[r2SCAN meta-GGA] potassium orthostannate (K4SnO4) (P-1), (101) slab: E_surf = 0.40 J m⁻²
[r²SCAN+rVV10] (001) Mg8GeSb surface (P4mm): E_surf = 0.85 J m⁻²
[r²SCAN+rVV10] YRhSi2 (Cmcm), (001) surface: E_surf = 1.57 J m⁻²
[r2SCAN meta-GGA] BeNb2O4 (P63/mmc), (0001) surface: E_surf = 1.00 J m⁻²
[r2SCAN meta-GGA] orthorhombic NaTaO3 (Pnma), (110) surface: E_surf = 1.10 J m⁻²
[r²SCAN+rVV10] (0001) ZnMg13Se14 surface (P3m1) (remark: may be polar): E_surf = 0.58 J m⁻²
[r²SCAN+rVV10] (001) HgAg2SiTeS3 surface (Cm): E_surf = 0.42 J m⁻²
[r2SCAN meta-GGA] half-Heusler LuNiSb (F-43m), (331) surface, no spin (remark: may be polar): E_surf = 1.62 J m⁻²
[r²SCAN+rVV10] (001) GaIn2LiAs2Se2 surface (P-4m2) (remark: may be polar): E_surf = 0.96 J m⁻²
[r2SCAN meta-GGA] (112) Co2ULiB8 surface (Pmc2_1): E_surf = 2.23 J m⁻²
[r²SCAN+rVV10] nitryl fluoride (NO2F) (C2/c), (100) slab: E_surf = 0.08 J m⁻²
[r²SCAN+rVV10] (210) Cu3GeS4 surface (P-43m): E_surf = 0.50 J m⁻²
[r2SCAN meta-GGA] (331) Pt2Hf surface (Fm-3m): E_surf = 1.07 J m⁻²
[r2SCAN meta-GGA] LaV3O9 (P21/m), (101) surface: E_surf = 0.53 J m⁻²
[r2SCAN meta-GGA] (111) VCs4Se4 surface (P-42_1c): E_surf = 0.19 J m⁻²
[r²SCAN+rVV10] (01-12) BiCs2Te2I surface (P-3m1): E_surf = 0.19 J m⁻²
[r2SCAN meta-GGA] (0001) MoVLiN3 surface (P6_3mc): E_surf = 1.12 J m⁻²
[r²SCAN+rVV10] (110) InCdHgAgS4 surface (I-4) (remark: may be polar): E_surf = 0.58 J m⁻²
[r2SCAN meta-GGA] (011) NbPbSr2O6 surface (P2_1/c) (remark: perhaps lowered by a distortion): E_surf = 0.50 J m⁻²
[r2SCAN meta-GGA] (31-1) NiV4B4 surface (C2/m), spin-restricted: E_surf = 3.47 J m⁻²
[GGA-PBEsol] (11-20) Nb4BAs3 surface (P6_3/mmc): E_surf = 2.56 J m⁻²
[GGA-PBEsol] (20-21) Zn2Mo surface (P6_3/mmc): E_surf = 2.12 J m⁻²
[r2SCAN meta-GGA] LaPd3Se4 (Pm-3n), (221) surface: E_surf = 0.73 J m⁻²
[r2SCAN meta-GGA] (013) Pr2BC2 surface (C2/m): E_surf = 1.28 J m⁻²
[r²SCAN+rVV10] (0001) SnAs2Te4 surface (R-3m): E_surf = 0.17 J m⁻²
[r2SCAN meta-GGA] (11-22) Sn2Mg6Ca3Si3 surface (P6_3/m) (remark: may be polar): E_surf = 0.86 J m⁻²
[r2SCAN meta-GGA] (112) SnPt2Sc2Te surface (I-42d) (remark: may be polar): E_surf = 1.31 J m⁻²
[r2SCAN meta-GGA] (0001) TiGa2SrN4 surface (P3_121), different surface termination (remark: may be polar): E_surf = 2.04 J m⁻²
[r²SCAN+rVV10] (100) Fe2Se3S surface (P2_1), spin-restricted: E_surf = 1.24 J m⁻²
[r2SCAN meta-GGA] K5Sr2O2 (I-42m), (001) surface, another cut: E_surf = 0.11 J m⁻²
[r²SCAN+rVV10] (01-18) BiLa2NaSeS surface (R3m): E_surf = 0.51 J m⁻²
[r²SCAN+rVV10] (001) In2KPTe2 surface (P-4m2): E_surf = 0.35 J m⁻²